Computed values

At the r2SCAN meta-GGA level, NaYbP2S6 (space group P-1) shows a volume-specific absorption cross-section σ_abs/V of a small sphere in H₂O (400–700 nm) of 0.44 μm²/μm³ and a volume-specific absorption cross-section σ_abs/V of a small sphere in H₂O (700–1350 nm) of 2.0 μm²/μm³. At the r2SCAN meta-GGA level, Ca2Pd2Pt (space group Immm) shows a volume-specific absorption cross-section σ_abs/V of a small sphere in H₂O (400–700 nm) of 16 μm²/μm³ and a volume-specific absorption cross-section σ_abs/V of a small sphere in H₂O (700–1350 nm) of 6.7 μm²/μm³. According to r2SCAN meta-GGA, YIr4Ge6 (space group I-42m) has a volume-specific absorption cross-section σ_abs/V of a small sphere in H₂O (400–700 nm) of 7.6 μm²/μm³ and a volume-specific absorption cross-section σ_abs/V of a small sphere in H₂O (700–1350 nm) of 4.9 μm²/μm³. At the r2SCAN meta-GGA level, Y5SeS5 (space group C2/m) shows a volume-specific absorption cross-section σ_abs/V of a small sphere in H₂O (400–700 nm) of 19 μm²/μm³ and a volume-specific absorption cross-section σ_abs/V of a small sphere in H₂O (700–1350 nm) of 28 μm²/μm³. According to r2SCAN meta-GGA, BaAg3Al2 (space group Cmcm) has a volume-specific absorption cross-section σ_abs/V of a small sphere in H₂O (400–700 nm) of 20 μm²/μm³ and a volume-specific absorption cross-section σ_abs/V of a small sphere in H₂O (700–1350 nm) of 5.6 μm²/μm³. At the r2SCAN meta-GGA level, La3Ni2Ga3 (space group P-62m) shows a volume-specific absorption cross-section σ_abs/V of a small sphere in H₂O (400–700 nm) of 17 μm²/μm³ and a volume-specific absorption cross-section σ_abs/V of a small sphere in H₂O (700–1350 nm) of 4.0 μm²/μm³. According to r2SCAN meta-GGA, CaAg2Au (space group Cmcm) has a volume-specific absorption cross-section σ_abs/V of a small sphere in H₂O (400–700 nm) of 29 μm²/μm³ and a volume-specific absorption cross-section σ_abs/V of a small sphere in H₂O (700–1350 nm) of 3.9 μm²/μm³. At the r2SCAN meta-GGA level, Ni4CuZn3 (space group R-3m) shows a volume-specific absorption cross-section σ_abs/V of a small sphere in H₂O (400–700 nm) of 24 μm²/μm³ and a volume-specific absorption cross-section σ_abs/V of a small sphere in H₂O (700–1350 nm) of 5.0 μm²/μm³. According to r2SCAN meta-GGA, Ca2AuIn7 (space group P-4m2) has a volume-specific absorption cross-section σ_abs/V of a small sphere in H₂O (400–700 nm) of 11 μm²/μm³ and a volume-specific absorption cross-section σ_abs/V of a small sphere in H₂O (700–1350 nm) of 4.4 μm²/μm³. According to r2SCAN meta-GGA, NbNi2Ru (space group P4/mmm) has a volume-specific absorption cross-section σ_abs/V of a small sphere in H₂O (400–700 nm) of 8.1 μm²/μm³ and a volume-specific absorption cross-section σ_abs/V of a small sphere in H₂O (700–1350 nm) of 2.1 μm²/μm³. At the r2SCAN+rVV10 level, CuAsS (space group R-3m) shows a volume-specific absorption cross-section σ_abs/V of a small sphere in H₂O (400–700 nm) of 14 μm²/μm³ and a volume-specific absorption cross-section σ_abs/V of a small sphere in H₂O (700–1350 nm) of 19 μm²/μm³. According to r2SCAN meta-GGA, W2Rh3Zn (space group P4/mmm) has a volume-specific absorption cross-section σ_abs/V of a small sphere in H₂O (400–700 nm) of 9.8 μm²/μm³ and a volume-specific absorption cross-section σ_abs/V of a small sphere in H₂O (700–1350 nm) of 4.2 μm²/μm³. According to r2SCAN+rVV10, Ba2AgAs3 (space group Fmmm) has a volume-specific absorption cross-section σ_abs/V of a small sphere in H₂O (400–700 nm) of 13 μm²/μm³ and a volume-specific absorption cross-section σ_abs/V of a small sphere in H₂O (700–1350 nm) of 5.3 μm²/μm³. At the r2SCAN meta-GGA level, Mg3Zn2Ga2 (space group Immm) shows a volume-specific absorption cross-section σ_abs/V of a small sphere in H₂O (400–700 nm) of 7.9 μm²/μm³ and a volume-specific absorption cross-section σ_abs/V of a small sphere in H₂O (700–1350 nm) of 3.1 μm²/μm³. According to r2SCAN meta-GGA, Co3Ir (space group Cmmm) has a volume-specific absorption cross-section σ_abs/V of a small sphere in H₂O (400–700 nm) of 12 μm²/μm³ and a volume-specific absorption cross-section σ_abs/V of a small sphere in H₂O (700–1350 nm) of 3.8 μm²/μm³. At the r2SCAN meta-GGA level, LaPdGaN (space group P4/nmm) shows a volume-specific absorption cross-section σ_abs/V of a small sphere in H₂O (400–700 nm) of 18 μm²/μm³ and a volume-specific absorption cross-section σ_abs/V of a small sphere in H₂O (700–1350 nm) of 14 μm²/μm³.